cubic Rh in Fm-3m, free-standing (110) nanofilm (thickness 0.67 nm), 5 atomic layers, with 9.8 Cl atoms/nm² adsorbed in an ordered layer on the top face, 300 K, current along [1-10] by PBEsol on rescaled r2SCAN geometries (remark: not checked against measurements; functionals differ widely on its moments; the adsorbed atoms are so close that they probably repel and overlap) => ballistic conductance per width 14.8 G₀/nm, ballistic conductance per cross-sectional area 1.72 ×10¹⁵ S/m², ratio to the bulk's ballistic conductance per area 0.738, ratio to the bulk's conductivity (at the same constant relaxation time) 0.442, ratio to the clean film's ballistic conductance (along the same crystal direction) 0.923
tetragonal TaP in I4_1md, free-standing (112) nanofilm (thickness 0.65 nm), 6 atomic layers, unlike faces with the top one Ta-terminated, 300 K, current along [11-1] by PBEsol on rescaled r2SCAN geometries (remark: not checked against measurements; functionals differ widely on its moments) => ballistic conductance per width 2.60 G₀/nm, ballistic conductance per cross-sectional area 0.311 ×10¹⁵ S/m², ratio to the bulk's ballistic conductance per area 9.93, ratio to the bulk's conductivity (at the same constant relaxation time) 4.73
cubic Ir in Fm-3m, free-standing (100) nanofilm (thickness 1.16 nm), 6 atomic layers, with 6.7 N atoms/nm² adsorbed in an ordered layer on the top face, 300 K, current along [001] by PBEsol on rescaled r2SCAN geometries (remark: not checked against measurements) => ballistic conductance per width (Fermi level shifted by -0.2 eV) 19.8 G₀/nm, ballistic conductance per width (Fermi level shifted by -0.1 eV) 18.6 G₀/nm, ballistic conductance per width (Fermi level shifted by +0.1 eV) 21.1 G₀/nm, ballistic conductance per width (Fermi level shifted by +0.2 eV) 21.3 G₀/nm
tetragonal TaAs in I4_1md, free-standing (112) nanofilm (thickness 0.67 nm), 6 atomic layers, unlike faces with the top one Ta-terminated, 300 K, current along [1-10] by r2SCAN meta-GGA (remark: not checked against measurements; magnetic here, unlike the bulk, perhaps spuriously; functionals differ widely on its moments; very sensitive to the Fermi level) => ballistic conductance per width (Fermi level shifted by -0.2 eV) 2.13 G₀/nm, ballistic conductance per width (Fermi level shifted by -0.1 eV) 2.17 G₀/nm, ballistic conductance per width (Fermi level shifted by +0.1 eV) 1.75 G₀/nm, ballistic conductance per width (Fermi level shifted by +0.2 eV) 2.03 G₀/nm
Al in Fm-3m, free-standing 0.4 nm thick (100) film, 2 atomic layers, 300 K, current along [001] by r2SCAN meta-GGA (remark: not checked against measurements) => ballistic conductance per width (Fermi level shifted by -0.2 eV) 9.08 G₀/nm, ballistic conductance per width (Fermi level shifted by -0.1 eV) 9.10 G₀/nm, ballistic conductance per width (Fermi level shifted by +0.1 eV) 9.12 G₀/nm, ballistic conductance per width (Fermi level shifted by +0.2 eV) 9.14 G₀/nm
cubic Mo in Im-3m, free-standing (110) nanofilm (thickness 1.78 nm), 8 atomic layers, with 7.1 N atoms/nm² adsorbed in an ordered layer on the top face, 300 K, current along [001] by RPBE on rescaled r2SCAN geometries (remark: not checked against measurements) => ballistic conductance per width 21.1 G₀/nm, ballistic conductance per cross-sectional area 0.909 ×10¹⁵ S/m², ratio to the bulk's ballistic conductance per area 0.729, ratio to the bulk's conductivity (at the same constant relaxation time) 0.560, ratio to the clean film's ballistic conductance (along the same crystal direction) 0.676
Al3Sc in Pm-3m, free-standing 0.61 nm thick (100) film, 3 atomic layers, both faces Al-terminated, with 6 H atoms/nm² adsorbed in an ordered layer on the top face, 300 K, current along [010] by r2SCAN meta-GGA (remark: not checked against measurements) => ballistic conductance per width 5.21 G₀/nm, ballistic conductance per cross-sectional area 0.658 ×10¹⁵ S/m², ratio to the bulk's ballistic conductance per area 1.13, ratio to the bulk's conductivity (at the same constant relaxation time) 0.817, ratio to the clean film's ballistic conductance (along the same crystal direction) 0.966
cubic AlPt in P2_13, free-standing (110) nanofilm (thickness 1.72 nm), 30 atomic layers, both faces Al-terminated and cut 0.65 Å above the next Al/Pt layer, 300 K, current along [001] by PBEsol on rescaled r2SCAN geometries (remark: not checked against measurements) => ballistic conductance per width (Fermi level shifted by -0.2 eV) 6.90 G₀/nm, ballistic conductance per width (Fermi level shifted by -0.1 eV) 6.99 G₀/nm, ballistic conductance per width (Fermi level shifted by +0.1 eV) 7.08 G₀/nm, ballistic conductance per width (Fermi level shifted by +0.2 eV) 6.36 G₀/nm